DFT results

Crystal  Space group  System  Functional  Remark  Result
orthorhombic MoW6Ta  No. 65  V_Ta^× defect, simulation box of 32 atoms  HSE  -  average DOS within approximately ±0.4 eV of the Fermi level 0.361 states/eV per atom
Cd2HgZn3S6  P3m1  Cu substituting for Zn (site 1 of 3), 1 in 12  HSE  -  calculated widest DOS gap near the Fermi level EF 1.770 eV; calculated energy gap between occupied and unoccupied states 0.000 eV
tetragonal GaNaO2  No. 122  (110) surface, 5.5 Å thick  SCAN  -  ionization potential (IP) 5.75 eV
Sc6As5Te  C2/m  neutral Te-on-Sc antisite (site 2 of 2), 36-atom cell, from the pure elements  MS1  doubtful: it includes the strain energy of another functional's geometry  E_form 5.05 eV
tetragonal Pt2MnSc  No. 139  (100) surface, 6.1 Å thick  HSE  doubtful: it includes the strain energy of another functional's geometry  surface energy σ 1.59 J m-2
tetragonal Rh3Ti2Mg  No. 123  V_Mg^× defect, simulation box of 24 atoms  GGA-PBEsol  -  average DOS within approximately ±0.4 eV of the Fermi level 0.699 states/eV per atom
monoclinic In3Ag8  No. 12  -  GGA-PBEsol  -  E_f -0.06 eV per atom
tetragonal MnNa2SiSe4  No. 81  V_Si^× defect, relative to the pure elements, supercell of 32 atoms  r²SCAN  -  E_form 4.40 eV
hexagonal Pd6Ge2S  No. 189  -  GGA-PBEsol  -  calculated band gap Eg 0.00 eV
PdNb2Te5Se  Cm  -  PET-OMat-S (machine-learned potential)  doubtful: it includes the strain energy of another functional's geometry  E_f -0.46 eV per atom
rhombohedral Pt3MnO8  No. 166  2D form, 2-layer stack  rVV10  not the ground state  cleavage energy Ecl 0.48 J m-2
Pt2VSSe5  -  v_Pt^× defect (next to 6 Se) in a sheet, simulation box of 27 atoms  GGA-PBEsol  doubtful: the moment doesn't fit the electron count, so bands are partly filled on this k-mesh  net spin magnetisation per cell 2.731 μ_B; maximum local spin moment 0.872 μ_B